[RPA+ on r2SCAN's orbitals] ZrO2, H migration by the interstitial mechanism, tetragonal, charge +1 (remark: this method missed its lab check): migration barrier (in all three dimensions) = 0.37 eV
[HSE06] alpha-quartz silicon(IV) oxide, Mg_Si-Cu_i complex (remark: Mg_Si–Cu_i can rearrange into a lower defect; another spin is within 0.1 eV): net spin moment (charge +2) = 3 μB